Calculated properties

Crystal & System & Functional & Remark & Result \\
\hline
CF$_3$* on Ir(100) & - & r2SCAN+rVV10//rev-vdW-DF2 & the same calculation in rev-vdW-DF2 missed its lab check & E$_{form}$ (ref. HF(g), CH$_4$(g), H$_2$(g)) 1.85 eV \\
Al(N(CH3)2) adsorbed on Al-terminated Ni2Al3(10-11) & - & rev-vdW-DF2 & this method missed its lab check & formation energy referenced to solid Al and gas-phase CH$_4$, NH$_3$ and H$_2$ 0.77 eV \\
N on O's site in amorphous In-Zn oxide (In:Zn = 1:2) & at an O site originally bonded to Zn at 1.94 Å, In at 2.17 Å, In at 2.17 Å, Zn at 2.32 Å, Fermi level at the conduction band minimum, against ½N2 and ½O2 & r²SCAN & a learned potential made the glass; not checked against measurements, and a related check on crystals missed; a single hole may be bound too weakly; one site in one model & energy required to form the defect in charge state 0 4.61 eV \\
near-interface V_Si under pseudomorphic Ge on the (001) face of Si & 4.8 Å into the Si from interface 1, at a site bonded to 4 Si, Fermi level at the VBM of Ge, against Si & HISS & one site in one model; not checked against measurements & formation energy of the 0 charge state 4.82 eV; formation energy of the -1 charge state 4.71 eV; formation energy of the -2 charge state 4.87 eV \\
CoCl adsorbed on the mixed aluminum/cobalt-terminated (110) face of CoAl already covered with 3.3 CH$_3$CH(CH$_2$)CH$_3$ species per square nanometer & slab cell with a surface area of 0.91 nm² & rev-vdW-DF2 & this method missed its lab check on clean surfaces & formation energy (reference species: Co(s), HCl(g), H$_2$(g)) -0.89 eV \\
interstitial H near the interface of SiO2 on relaxed Si0.25Ge0.75(001) & 2.8 Å into the amorphous SiO2 from interface 2, bonded to 1 Ge at charge +1, bonded to 1 H at charge -1, Fermi level at the VBM of Si0.25Ge0.75, against H2 molecules & HSE06 & one site in one model; its depth differs with its charge; not checked against measurements & formation energy of the +1 charge state 0.79 eV \\
SiHCl$_2$ on Si-terminated Mo$_3$Si(110) with 8.9 Cl atoms per nm² preadsorbed & slab cell with a surface area of 1.35 nm² & optB88-vdW//rev-vdW-DF2 & the same calculation in rev-vdW-DF2 missed its lab check on clean surfaces; the layer rearranges into a higher form than its reference, and a lower one may exist & E$_{form}$ (ref. HCl(g), SiH$_4$(g), H$_2$(g)) -0.79 eV; shift in adsorption energy vs. the clean surface (positive if weaker) 2.05 eV \\
oxygen vacancy near the a-SiO$_2$/β-Ga$_2$O$_3$($\bar{2}$01) interface & 3.0 Å into the amorphous SiO2 from interface 1, at a site bonded to 2 Si, Fermi level at the VBM of β-Ga2O3, against O2 molecules & HSE06 & one site in one model; not converged with the cell's size; not checked against measurements & formation energy of the +2 charge state -0.49 eV \\
interstitial hydrogen close to the interface between pseudomorphic Al$_{0.25}$Ga$_{0.75}$As and GaAs(001) & 0.1 Å into the GaAs from interface 1, bonded to 1 As + 1 Ga at charge +1, bonded to 1 Ga at charge -1, Fermi level at the VBM of GaAs, against H2 molecules & HSE06 & one site in one model; not checked against measurements & formation energy of the +1 charge state 0.82 eV; formation energy of the 0 charge state 2.04 eV; formation energy of the -1 charge state 2.41 eV \\
CHCHC adsorbed on Al/Cu-terminated θ-CuAl2(101) & - & optB88-vdW//rev-vdW-DF2 & the same calculation in rev-vdW-DF2 missed its lab check & formation energy ΔE$_f$ with respect to gaseous CH$_4$ and H$_2$ 3.99 eV \\
HCOO on Mo(321) with 3.6 preadsorbed N(CH$_3$)$_2$ per nm² & slab cell with a surface area of 1.11 nm² & rev-vdW-DF2 & this method missed its lab check on clean surfaces & E$_{form}$ (ref. H$_2$O(g), CH$_4$(g), H$_2$(g)) -0.12 eV; shift in adsorption energy vs. the clean surface (positive if weaker) 0.31 eV \\
substitutional chlorine impurity (Cl_O) in amorphous InGaZnO$_4$ prepared by melt quenching at 270 K/ps & mean across sites, E$_F$ at CBM, reservoirs ½Cl$_2$ and ½O$_2$ & HSE06 & a learned potential made the glass; not checked against measurements & energy required to form the defect in charge state +1 1.83 eV \\